Li8In3 (R-3m), (0001) surface by r2SCAN (remark: on the second side of (0001), next to Li) → E_a(H2* dissociation, r2SCAN) 0.36 eV, H2 dissociation barrier starting from the gas-phase molecule at the r2SCAN level 0.31 eV, transition-state energy E_TS for dissociative adsorption of H2 (r²SCAN) 0.31 eV
Y3Pt4Ge6 (P2_1/m, monoclinic), (0 1 4) slab by r2SCAN (remark: on (014), next to Pt and Y) → E_a(H2* dissociation, r2SCAN) 0.09 eV, transition-state energy E_TS for dissociative adsorption of H2 (r²SCAN) -0.13 eV
Hf2TaGe2 (P4/mbm, tetragonal), (2 1 1) slab by r2SCAN (remark: on (211), next to Ta) → E_a(H2* dissociation, r2SCAN) 0.01 eV, transition-state energy E_TS for dissociative adsorption of H2 (r²SCAN) -0.66 eV
Mg2CdTe3 (Cc), (010) surface by r2SCAN (remark: on (010), next to Cd and Te) → E_a(H2* dissociation, r2SCAN) 1.49 eV, H2 dissociation barrier starting from the gas-phase molecule at the r2SCAN level 1.399 eV, adsorption energy ΔE_ads of H2 dissociated into neighboring fragments, calculated with r2SCAN 1.29 eV, transition-state energy E_TS for dissociative adsorption of H2 (r²SCAN) 1.40 eV
tetragonal AgInS2, (1 1 0) slab by r2SCAN (remark: on (110), next to In and S) → E_a(H2* dissociation, r2SCAN) 1.03 eV, H2 dissociation barrier starting from the gas-phase molecule at the r2SCAN level 0.963 eV, adsorption energy ΔE_ads of H2 dissociated into neighboring fragments, calculated with r2SCAN -0.14 eV, transition-state energy E_TS for dissociative adsorption of H2 (r²SCAN) 0.96 eV
Ti4CoN2 (Cmcm, orthorhombic), (1 3 0) slab by r2SCAN (remark: on (130), next to Co and Ti) → E_a(H2* dissociation, r2SCAN) 0.03 eV, adsorption energy ΔE_ads of H2 dissociated into neighboring fragments, calculated with r2SCAN -2.28 eV, transition-state energy E_TS for dissociative adsorption of H2 (r²SCAN) -0.35 eV
rock-salt BaO (Fm-3m), (100) surface by r2SCAN (remark: on (100), next to Ba and O) → E_a(H2* dissociation, r2SCAN) 0.14 eV, H2 dissociation barrier starting from the gas-phase molecule at the r2SCAN level 0.051 eV, adsorption energy ΔE_ads of H2 dissociated into neighboring fragments, calculated with r2SCAN -0.03 eV, transition-state energy E_TS for dissociative adsorption of H2 (r²SCAN) 0.05 eV
cubic perovskite BaTiO3, (2 1 1) slab by r2SCAN (remark: on (211), next to Ba, O and Ti) → E_a(H2* dissociation, r2SCAN) 0.70 eV, H2 dissociation barrier starting from the gas-phase molecule at the r2SCAN level 0.62 eV, adsorption energy ΔE_ads of H2 dissociated into neighboring fragments, calculated with r2SCAN 0.06 eV, transition-state energy E_TS for dissociative adsorption of H2 (r²SCAN) 0.62 eV